HSE06 hybrid DFT gives a Zn-on-Ga substitution next to a Fe-on-Ga substitution in β-gallium oxide (charge +2, spin 3, on the Ga site with 4 O at a mean 1.84 Å and the Ga site with 6 O at a mean 2.00 Å, about C1 symmetry, nucleus: O with 2 Ga at 1.91 to 2.05 Å and 1 Zn at 2.00 Å, 4.7 Å from the atom with the most spin) (remark: the ground state is unsure) a l = 1 component of the spin population in the atom's PAW sphere of 0.603 electrons. GGA-PBEsol predicts that the band of the antisymmetric Mo-O stretch of O bonded to Mo (one mode per cell) at the reacting site after the step O-H* + MoO2Cl2 → O-MoO2Cl* + HCl on amorphous InGaZnO4 with 6.9 OH per nm² (1.2 nm² cell) (remark: not checked against measurements; one small patch, and a learned potential made the glass; the product may have lower forms) has a surface-normal component of the infrared intensity per cell of 18 km/mol. HSE06-D3(BJ)//r2SCAN+rVV10 with a ωB97M-V cluster correction predicts that the etch step (*Ge)SiHF2 + HF(g) + H2O(g) → *GeH + H2O(g) + SiHF3(g) (HF breaking the last Si-Ge back bond, with H2O as the proton's relay) on Ge(111), with one H on each top Ge atom (1.25 nm² cell) (remark: r2SCAN+rVV10 missed its lab check on barriers; a lower path may exist; other bonds change too) has an activation energy E<sub>a</sub> with respect to the adsorbed reactant state of 1.19 eV, a barrier height relative to the separated reactants of 0.47 eV and an E<sub>a</sub>,rev (from adsorbed products) of 2.09 eV. a mean-field microkinetic model on optB88-vdW//rev-vdW-DF2 (worse than guessing on published processes) predicts that thermal ALD of MoSi<sub>2</sub> on Si-terminated tetragonal MoSi<sub>2</sub>(112) using MoF<sub>5</sub> and then SiH<sub>3</sub>N(CH<sub>3</sub>)<sub>2</sub> (doses: 10 Pa for 2 s then 100 Pa for 10 s, with 5 s purges) (remark: this model missed its lab check; growth from the precursor alone may be false; saturation is unsure, as dense layers rebuild the surface; unlimited, CVD-like growth from an endless supply of gas, with solid Si3N4 favoured; the amount may depend on the film's assumed reach) has a net Mo loading per cycle at T = 300 °C of 7.7 atoms/nm². RPBE predicts that BAs (boron arsenide) in F-43m (under equibiaxial tensile strain in the (110) plane, relaxed along the normal) (remark: not checked against measurements) has a theoretical strength σ<sub>th</sub> under biaxial loading (first maximum of true stress vs. strain) of 23.7 GPa and a biaxial engineering strain at peak stress of 16 %. LAK with a full core hole on r2SCAN geometries predicts that an O atom (neighbours In at 2.04 Å (which has 5 O), In at 2.06 Å (6 O), In at 2.10 Å (5 O); 2.69 Å from the defect) at an O vacancy (charge 0; the missing O was bonded to 3 In and 1 Ga; nearest metals In at 1.7 Å, Ga at 1.8 Å, In at 2.2 Å, In at 2.6 Å and Ga at 3.0 Å) in a-InGaO (In:Ga = 1:1) (smeared by 1 eV, energy axis anchored to the peak position measured for ZnO) (remark: such values missed their lab check; a learned potential made the glass) has a photon energy at which the O K-edge absorption cross section first reaches 0.25 Mb of 531.41 eV, a spectral centroid E<sub>c</sub> of the oxygen K-edge absorption in the range 528 to 548 eV of 538.76 eV, a X-ray absorption peak energy E<sub>p</sub> (O K edge, 1st of 3 peaks) of 532.8 eV, an energy of the 2nd of 3 maxima in the oxygen K-edge X-ray absorption spectrum of 539.2 eV and an energy of the 3rd of 3 absorption maxima at the oxygen K edge of 546.1 eV. one-shot HSE06 on r2SCAN+rVV10 orbitals and geometries predicts that a free-standing (-111) slab of monoclinic (P21/c) HfO<sub>2</sub> with 6 cation layers (Hf-site Sc doping in the second metal layer, 2 Sc and 1 vacant O site per 44 Å² of film, uncapped) (remark: the same calculation in r2SCAN+rVV10 missed its lab check; includes a move of the O vacancy to the surface) has a segregation energy from the film center, negative if favorable of -0.295 eV per Sc. r2SCAN meta-GGA gives diffusion of the pair of substitutional Si and a vacancy on Ni sites along the coincidence interface of NiAl(110) with Si-terminated 3C-SiC(111) (matched at 10:14 surface cells, rotated by 10.9°, SiC strained by 1.4% and -0.6%) (remark: this method missed its lab check; an idealized interface; a path might leave an antisite behind) a [001] migration barrier of 3.33 eV and a [1-10] migration barrier of 3.18 eV. CCSD(T)//ωB97X-D3(BJ) gives the gas-phase abstraction SiH2I2 + Br → SiHI2 + HBr (remark: the same calculation in ωB97M-V missed its lab check on activation energies; the saddle lies below the separated products; its basis overbinds saddles with such heavy atoms, so the barrier is probably too low) an activation enthalpy at 298 K relative to the separated reactants on the doublet surface of -6.1 kJ mol⁻¹. r2SCAN+rVV10 predicts that C<sub>2</sub>H<sub>4</sub> on GaN(0001) where each top Ga atom carries either OH (three in four) or H<sub>2</sub>O (one in four) (molecularly adsorbed at 0.95 per nm²) (remark: not checked against measurements; the slab has an unscreened polarization field; the surface is metastable, as it has a lower form) has a ΔE<sub>ads</sub> (negative means binding) of -0.29 eV. LAK on r2SCAN geometries predicts that a Zn atom (bonded to 4 O at 1.93 to 1.99 Å) in a-In–Ga–Zn–O with cation ratio In:Ga:Zn = 1:1:2 (pristine structure from quench run 7) (remark: such values missed their lab check; a learned potential made the glass) has a ⁶⁷Zn quadrupolar coupling constant C_Q of 30.5 MHz. r2SCAN+rVV10 predicts that layered hexagonal (held flat) AlN with B on 8.33% of the cation sites and La on 8.33% of the cation sites (stress-free, one quasi-random Al40B4La4N48 cell) has an effective coordination number of aluminum of 4.2, an average bond distance of Al to its bonded neighbors of 1.933 angstrom, an effective coordination number of boron of 2.9, an average bond distance of B to its bonded neighbors of 1.531 angstrom, an effective coordination number of lanthanum of 4.3 and an average bond distance of La to its bonded neighbors of 2.314 angstrom. PBEsol + harmonic transition-state theory on rescaled r2SCAN geometries and vibrations gives S migration by the interstitial mechanism in AuAl2 in Fm-3m (at rest S takes a site of Au and pushes that atom out, under 1 bar of S2, as if the solution stayed dilute and no compound formed) (remark: not checked against measurements; the lowest interstitial has a host atom off its site, which may take a high barrier to reach; in the undisturbed crystal it would dissolve less, bind to vacancies more strongly and perhaps move faster) a log₁₀ of the permeability Φ (atoms m⁻¹ s⁻¹) at 100 °C of -2.6, a log₁₀ of the permeability Φ (atoms m⁻¹ s⁻¹) at 400 °C of 7.0 and a log₁₀ of the permeability Φ (atoms m⁻¹ s⁻¹) at 800 °C of 11.4. HSE06 hybrid DFT gives a regular O atom (as a self-trapping site) near the interface of amorphous HfO2 on amorphous InGaZn4O7 (site in the amorphous InGaZn<sub>4</sub>O<sub>7</sub> film, 2.3 Å off interface 1, bonds to 1 gallium, 1 indium and 1 zinc) (remark: one site in one model) an integrated spin density in charge state 0 of 0.00 μB. B3LYP-D4/C-PCM gives the breaking of the Si-N bond in a cluster model of SiCN, Si(CH<sub>3</sub>)(OH)<sub>2</sub>-NHSiH<sub>3</sub>, on reaction with H<sub>2</sub>PO<sub>4</sub>⁻ in the aqueous phase (associative attack at 1 molar etchant, with 3 more water molecules included explicitly) (remark: this method missed its lab check; ωB97M-V's Si-N barriers are far below those from measured etch rates) a G(top) − G(bottom) at 25 °C for the two points that set the ωB97M-V barrier of 66.2 kJ mol⁻¹. r2SCAN meta-GGA gives InN (indium nitride) in P6<sub>3</sub>mc (hexagonal wurtzite, tensile loading parallel to [2-1-10], cell otherwise free to deform) a separation of the indium–nitrogen neighbours most extended by the load at 0% applied tensile strain of 2.161 angstrom, a separation of the indium–nitrogen neighbours most extended by the load at 1% applied tensile strain of 2.165 angstrom, a separation of the indium–nitrogen neighbours most extended by the load at 2.5% applied tensile strain of 2.172 angstrom, a separation of the indium–nitrogen neighbours most extended by the load at 5% applied tensile strain of 2.184 angstrom, a separation of the indium–nitrogen neighbours most extended by the load at 7.5% applied tensile strain of 2.198 angstrom and a separation of the indium–nitrogen neighbours most extended by the load at 10% applied tensile strain of 2.213 angstrom. CCSD(T)//ωB97X-D3(BJ) predicts that the gas-phase dissociative ionization e⁻ + Ir(NMe2) → Ir + NMe2⁺ (rearranged) + 2 e⁻ (remark: not checked against measurements) has a reaction threshold energy from thermochemistry at 0 K of 8.62 eV. r2SCAN meta-GGA gives diffusion of the pair of substitutional Al and a vacancy on Ti sites along the Σ5 (210)[001] symmetric tilt grain boundary in rock-salt TiN (remark: not checked against measurements) a segregation energy relative to the same defect in bulk TiN (negative = favourable) of -0.64 eV. HSE06 on r2SCAN+rVV10 geometries gives polar orthorhombic (Pca21) HfO2 with Tm on 12.5% of the cation sites and compensating vacancies on 3.12% of the O sites (stress-free, one quasi-random Hf28Tm4O62 cell, lowest unconstrained path found for polarization reversal in 32 formula units) (remark: not checked against measurements) a ΔE<sub>sw</sub> (switching barrier) of 32.3 meV per formula unit. LAK ΔSCF on r2SCAN geometries predicts that an O atom (bonded to 2 Hf at 1.95 to 1.99 Å and 1 W at 2.15 Å; 2.0 Å from the defect's centre; 2.2 Å into the monoclinic HfO2(010) from the electrode's outer plane) at an O vacancy (3.9 Å into the monoclinic HfO2(010) from the electrode's outer plane) in a stack of W(110)/m-HfO<sub>2</sub>(010)/W(110) MIM structure with 5.6 added oxygen atoms per nm² (remark: atoms' shifts narrowly missed their lab check; one small model of the interface; includes a wider rearrangement of the stack; the oxide's binding energies are probably too high) has an O 1s core-electron binding energy (CEBE) from the Fermi level, with one-line calibration to experiment of 530.69 eV. LAK on r2SCAN geometries predicts that the O atom (of those within 4 Å) whose 1s level changes most at an O vacancy (charge +2) in a-InZnO (In:Zn = 1:2) (remark: such values missed their lab check; a learned potential made the glass; some sites aren't minima in HSE06; some sites include a lasting rearrangement of the glass) has an absolute value of C_Q(¹⁷O), averaged over 31 sites of 2.99 MHz, a lower end of the range of ¹⁷O C_Q magnitudes across 31 sites of 1.28 MHz, a ¹⁷O NMR quadrupolar coupling magnitude abs(C_Q), highest of 31 sites of 5.13 MHz, a SD (1σ) of abs(C_Q) for ¹⁷O over 31 sites of 1.06 MHz, a mean absolute nuclear quadrupole coupling constant C_Q of oxygen-17 across the 3 sites bonded to 2 indium and 1 zinc neighbours of 3.64 MHz and a mean absolute nuclear quadrupole coupling constant C_Q of oxygen-17 across the 8 sites bonded to 2 indium and 2 zinc neighbours of 2.73 MHz. r2SCAN meta-GGA predicts that a free-standing 0.47 nm diameter [100] nanowire of PtAl2 in Fm-3m (6 atoms per repeat, as Al4Pt2) (remark: not checked against measurements) has an energy per atom relative to the bulk crystal at 0 K of 1.551 eV atom⁻¹ and an effective surface energy γ<sub>eff</sub> at 0 K (excess energy per nominal area) of 1.71 J/m^2. r2SCAN+rVV10 predicts that the reaction Zr* + 4 F* + 3 CH3SH(g) → Zr vacancy + ZrF(SCH3)3(g) + 3 HF(g) at a top Zr atom (originally bonded to 6 F; already out on the surface, 6.4 Å from its lattice site) on F-terminated m-ZrO<sub>2</sub>(-111) (18.0 F nm⁻²) (1.33 nm² cell of a rebuilt version of the surface) (remark: this method missed its lab check on which materials etch; the surface has many rebuilt forms, and lower ones may exist; the surface is metastable, as it has a lower form) has a ΔE<sub>overall</sub> per atom removed of 5.20 eV. r2SCAN+rVV10 gives an MFM capacitor at V = 0 (film: Pca21 Hf<sub>0.5</sub>Zr<sub>0.5</sub>O<sub>2</sub> (001), both electrodes: W (110)) (8 cation layers thick, ordered cation sublattice, bcc W matched to the film's in-plane cell, single-domain model with abrupt interfaces, polarization taken relative to cubic fluorite, polarization pointing upward, one added O between cation layers 1 and 2 from the bottom, 1 O per 79 Å², neutral supercell, layer indices from the interface at the tail of P) (remark: not checked against measurements) an avg. cation Bader charge, cation plane no. 7 of 2.67 e and an avg. cation Bader charge, cation plane no. 8 of 2.31 e. RPBE-D3//r2SCAN+rVV10 predicts that EtSH adsorbed on α-quartz SiO2(10-10) with 7.6 vicinal silanols per nm² (molecularly adsorbed at 0.76 per nm²) (remark: the same calculation in r2SCAN+rVV10 missed its lab check) has a ΔE<sub>ads</sub> (negative means binding) of -0.47 eV. rev-vdW-DF2 on r2SCAN+rVV10 geometries predicts that one Si atom on free-standing pristine monolayer 1H-WS2 (remark: r2SCAN+rVV10 missed the one such barrier measured; bonds of the sheet break open; partly strain, at r2SCAN+rVV10's lattice constant) has a TS energy for crossing the sheet (free-atom reference) of 1.95 eV. r2SCAN meta-GGA gives an O atom (bonded to 3 In and 1 Zn; 2.91 Å from the defect) at an O vacancy holding one H (charge +1; as H on metal; the missing O was bonded to 2 In and 2 Zn; nearest metals Zn at 1.8 Å, In at 2.0 Å, In at 2.5 Å, Zn at 2.7 Å and In at 3.5 Å) in a-In–Ga–Zn–O with cation ratio In:Ga:Zn = 2:1:3 (remark: not checked against measurements; a learned potential made the glass; without the cell's charged background, about 0.2 eV higher per unit of positive charge; with the core hole its sign may differ) an initial-state ΔBE(O 1s) vs. the O mean in the defect-free film of -0.28 eV and an initial-state O 1s core-level binding energy shift relative to the same atom in the defect-free structure of 0.09 eV. ωB97M-V/SMD//B3LYP-D4 predicts that Zn–Se bond oxidation in Zn(OH)(H<sub>2</sub>O)<sub>2</sub>-SeH (ZnSe cluster model) by aqueous Br<sub>2</sub> (stepwise oxidative pathway, 1 M etchant, 3 added explicit waters) (remark: this method missed its lab check; the metal has fewer neighbors than in many solids, so may react far more easily than its film; the metal may hold too few waters; ωB97M-V's barriers on metals are below measured ones) has a gas-phase electronic energy component of the Gibbs free energy of activation at 25 °C of -176.6 kJ mol⁻¹, an implicit solvation term in ΔG‡ (25 °C) of 112.4 kJ mol⁻¹, a zero-point energy contribution to the Gibbs free energy of activation at 25 °C of 10.5 kJ mol⁻¹, a thermal enthalpy correction to ΔG‡ (excluding ZPE) at 25 °C of -7.1 kJ mol⁻¹ and a −TΔS contribution to ΔG‡ at 25 °C of 72.2 kJ mol⁻¹. LAK with a full core hole on r2SCAN geometries predicts that the O atom (of those within 4 Å) whose 1s level changes most at an O vacancy (charge +2) in a-GaZnO (Ga:Zn = 1:2) (remark: such values missed their lab check; a learned potential made the glass; most sites include a lasting rearrangement of the glass) has a mean O K-edge XAS centroid shift for the 6 sites bonded to 1 Ga and 2 Zn, relative to the same atom in the defect-free structure of -0.11 eV and a mean O K-edge XAS centroid shift for the 10 sites bonded to 1 Ga and 3 Zn, relative to the same atom in the defect-free structure of -0.16 eV. r2SCAN ΔSCF on r2SCAN+rVV10 geometries gives an Al atom (in C4H10Al; bonded to 2 C, and to 2 O of the surface) of reacted AlEt3 (split into C4H10Al (on Cu and O) and C2H5O (with O from the slab, with no bond to the surface)) on bare, unpassivated (111) Cu<sub>2</sub>O (0.81 nm⁻² coverage) (remark: not checked against measurements; another termination may be more stable; the surface is metastable, as it has a lower form; other products may be lower) an Al 2p3/2 CLS (reference: Al coordinated to 3 C in a free Et3Al molecule) of -0.53 eV, an initial-state part of the Al 2p3/2 shift (relative to Al bonded to 3 C in gaseous AlEt3) of 1.02 eV and a final-state (screening) part of the Al 2p3/2 shift (relative to Al bonded to 3 C in gaseous AlEt3) of -1.55 eV. r2SCAN with a full core hole predicts that an O atom (of a hydroxyl; neighbours Ga at 1.87 Å (which has 5 O), Ga at 1.98 Å (5 O); H at 0.980 Å; 0.98 Å from the defect) at interstitial H (charge +1; as a hydroxyl; nearest metals Ga at 2.4 Å, Zn at 2.5 Å, Ga at 2.6 Å, Ga at 3.0 Å and Ga at 3.1 Å) in a-GaZnO (Ga:Zn = 2:1) (smeared by 1 eV, energy axis anchored to the peak position measured for ZnO) (remark: not checked against measurements; a learned potential made the glass) has an O K-edge σ<sub>abs</sub> at peak 1 of 4 of 0.94 Mb, a σ<sub>peak</sub> (O K-edge, 2nd of 4 peaks) of 0.94 Mb, a σ<sub>abs</sub> at the 3rd of 4 O K-edge peaks of 1.57 Mb and a maximum cross-section of the 4th of 4 peaks in the O K-edge absorption spectrum of 0.47 Mb. HSE06 on r2SCAN geometries predicts that a recoiling S atom in WS<sub>2</sub> (tungsten disulfide) (2H polytype, 3 W bonds, 150-atom cell, 0 K, lattice relaxed with r2SCAN+rVV10, recoil direction [-0.11 -0.89 1 -0.55], 104° from a bond, straight path passing 1.1 Å from the S atom 4.7 Å ahead, single trajectory, initial kinetic energy 15.7 eV) (remark: not checked against measurements) has a stored defect energy after relaxation of 7.20 eV.